With DFT (r2SCAN), we obtain for Ba4Au2SbP (space group P2/m, #10) (lattice parameters set to Ba4Au2AsP values) a Debye temperature Θ_D from the average sound velocity of 153.5 K.